Sn3Ge5 in Amm2 | DFT-PBE | density of states within about 0.4 eV of the Fermi level 0.127 states/eV per atom
GaAlPN in Pmm2, neutral Ga-on-P antisite, 32-atom cell | DFT-PBEsol | density of states within about 0.4 eV of the Fermi level 0.154 states/eV per atom